First-principles data

When SnNi₃B (Pm3̄m) is calculated with DFT (r2SCAN), the theoretical density is 8.68 g/cm^3, the energy above the convex hull of competing phases is 120 meV per atom, the cohesive energy is 4.82 eV per atom and the DOS at the Fermi level is 0.37 per eV per atom.
When HgSrO₂ (R3̄m) is calculated with r²SCAN+rVV10, the theoretical density is 6.70 g/cm^3.
When NiLaBaO₄ (I4mm) is calculated with DFT (r2SCAN), the theoretical density is 6.86 g/cm^3, the energy above the convex hull of competing phases is 27 meV per atom, the cohesive energy is 5.72 eV per atom and the DOS at the Fermi level is 0.11 per eV per atom.
We ran r²SCAN+U on V₂MnAg₂O₈ (P1) and found that its theoretical density is 4.83 g/cm^3 and its energy above the convex hull of competing phases is 27 meV per atom.